SCAN predicts that NbZr4N5 in No. 71 (remark: doubtful: it includes the strain energy of another functional's geometry) has a ΔEf of -1.83 eV atom⁻¹.
PBEsol predicts that Ta2VTiSi4 in No. 25 has a ΔEf of -0.42 eV atom⁻¹.
PBEsol gives ordered Cd0.5Hg0.5Te in No. 160 a ΔEf of -0.27 eV atom⁻¹.
r2SCAN+rVV10 gives TaSSe in No. 187 (remark: doubtful: it includes the strain energy of another functional's geometry) a ΔEf of -1.07 eV atom⁻¹.
MACE-MPA-0 (machine-learned potential) gives La2AgPbSi2 in No. 44 a ΔEf of -0.45 eV atom⁻¹.
SevenNet-l3i5 (machine-learned potential) gives SnGe2S3 in I4/mmm a ΔEf of -0.26 eV atom⁻¹.
PBEsol predicts that CsLuTi2O6 in Amm2 has a ΔEf of -2.96 eV atom⁻¹.
revTPSS gives Pb2BiNbO6 in No. 25 (remark: doubtful: it includes the strain energy of another functional's geometry) a ΔEf of -1.58 eV atom⁻¹.
rSCAN gives Sn2Ge3Pb7 in No. 156 a ΔEf of 0.23 eV atom⁻¹.
PBE gives NiCrP in No. 189 (remark: doubtful: it includes the strain energy of another functional's geometry) a ΔEf of -0.31 eV atom⁻¹.
PBE predicts that ordered AuCl0.5Br0.5 in No. 38 (remark: doubtful: it relaxed to a cell whose proportions differ from the given one's by over 8%) has a ΔEf of 0.08 eV atom⁻¹.
PBEsol+D3 gives ordered Al0.5In0.5N in No. 10 (P2/m order with 56% unlike pairs) (remark: doubtful: it includes the strain energy of another functional's geometry) a ΔEf of -0.69 eV atom⁻¹.